Computed values

Q: What does PET-MAD-S 1.6 (machine-learned potential) give for Mg4SiGe3N8 (space group P1)?
A: The E_f is -0.9 eV atom⁻¹.

Task: estimate the MACE-MPA-0+D3(BJ) (machine-learned potential) result for BaSr2NiO4 (space group C2/c) (external pressure of 2.5 GPa) (remark: without LO-TO splitting).
Answer: ω_max(Γ) 540 cm⁻¹

Task: estimate the PBEsol result for Cu2CoCrO4 (space group C2/m).
Answer: net spin moment 0.0 Bohr magnetons per atom

Q: What does PET-OMat-S (machine-learned potential) give for Sn3Si4C3 (space group R3m)?
A: The E_f is 0.6 eV atom⁻¹.